First-principles data

We ran HSE06 + SOC on electrons as charge carriers in calcium zinc arsenide (CaZn2As2) (space group P-3m1, No. 164) and found that its Seebeck coefficient at 600 K (doping 1e+18 per cm³) is -602 μV/K, its Seebeck coefficient at 600 K (doping 1e+19 per cm³) is -405 μV/K, its Seebeck coefficient at 600 K (doping 1e+20 per cm³) is -215 μV/K and its Seebeck coefficient at 600 K (doping 1e+21 per cm³) is -67 μV/K.